When La4RhAg3 (No. 25) (-2.25% equibiaxial strain in (100), other strain components zero) is calculated with r²SCAN+D3(BJ), the DOS near EF (about ±0.2 eV) is 0.822 states/eV per atom, the strain energy Es is 12.51 meV per atom and the ⟨σ∥⟩ (tension positive) is -3.467 GPa.
When MgCoIr2B (No. 123) is calculated with HSE06, the average volume per atom is 13 Å³ per atom.
When InGa3BAs5 (R3m) (at 4 GPa) is calculated with SCAN, the DOS near EF (about ±0.2 eV) is 0.026 states/eV per atom.
When C6H14O5 (C2) (at 1.5 GPa) is calculated with rVV10, the electron effective mass m* is 3.27 m_e.
When MnFeHfSi2 (No. 119) is calculated with LDA, the C13 is 165.0 GPa, the C33 is 277.6 GPa, the C44 is 94.17 GPa, the largest local spin magnetic moment μ_spin is 1.638 μ_B, the magnetocrystalline anisotropy K per atom (K > 0 for an easy axis) is 0.064 meV per atom and the uniaxial magnetocrystalline anisotropy constant Ku (positive for easy axis) is 0.780 MJ/m³.
When CsPbI3 (Cmcm) is calculated with AM05 (remark: doubtful), the electron effective mass m* is 0.34 m_e.
When CdAs2S4 (R-3m) is calculated with rev-vdW-DF2 (remark: doubtful), the direction-averaged hole mass mh (harmonic mean) is 1.180 m_e.
When SrRh4P3 (No. 123) is calculated with HSE06, the DOS near EF (about ±0.2 eV) is 0.236 states/eV per atom.
When C3H6N8O6 (P-1) is calculated with rVV10, the calculated bandgap is 1.6 eV.
We ran PBEsol on WPd6Au2 (No. 12) and found that its DOS near EF (about ±0.2 eV) is 0.797 states/eV per atom.
We ran PBEsol on CsRb2MnO4 (I-4) and found that its electron effective mass m* is 1.33 m_e.
We ran HSE06 on BeSiAs2 (No. 38) and found that its electron effective mass m* is 0.26 m_e.
When Na3AuTe2 (I4132) is calculated with SevenNet-0 (machine-learned potential), the longitudinal sound speed in the polycrystalline material is 2.098 km/s, the isotropic aggregate VS is 1.081 km/s and the Debye temperature derived from elastic moduli is 112.9 K.
We ran r²SCAN on Pd5Ag4 (No. 87) and found that its DOS near EF (about ±0.2 eV) is 0.585 states/eV per atom.
When Pt5Cu3 (No. 65) is calculated with HSE06, the calculated bandgap is 0.0 eV.
We ran SevenNet-0 (machine-learned potential) on Ta3Cr7FeAl (No. 156) and found that its lowest optical phonon frequency at Γ (imaginary shown as negative) is 68.29 1/cm.
We ran r²SCAN on Cs4RhO4 (No. 12) and found that its E_f is -1.3 eV per atom.
We ran LDA on ordered Hf0.5Zr0.5Fe2 (No. 216) (uniaxial strain ∥ [001]: -2%) and found that its DOS near EF (about ±0.2 eV) is 1.361 states/eV per atom, its spin polarization ratio near the Fermi energy is -23.08 % and its largest local spin magnetic moment μ_spin is 1.072 μ_B.
When fcc Ar (Fm-3m) (+1.6% biaxial strain in the (111) plane) is calculated with GLLB-SC (remark: doubtful), the direction-averaged hole mass mh (harmonic mean) is 4.832 m_e.
We ran PBEsol on Rb2Sn2PBi (P3m1) and found that its C44 is 14.91 GPa, its polycrystalline Poisson's ratio ν (Hill average) is 0.293, its longitudinal sound speed in the polycrystalline material is 2.807 km/s, its isotropic aggregate VS is 1.518 km/s and its Debye temperature derived from elastic moduli is 154.0 K.
When VTaNbN3 (No. 156) is calculated with PBEsol, the unit-cell parameter a is 3.035 angstrom, the c-axis length is 7.414 angstrom, the ρ_calc is 10.30 g/cm^3 and the mean nearest-neighbour (NN) spacing is 2.126 angstrom.
We ran optB86b-vdW on C10H12As2 (No. 2) (remark: doubtful: it includes the strain energy of another functional's geometry) and found that its E_f is 0.1 eV per atom.
We ran PBEsol on Y2TeO6 (No. 121) and found that its calculated Eg^dir is 2.404 eV.
When BaInO3 (Pm-3m) is calculated with TPSS, the average volume per atom is 15 Å³ per atom.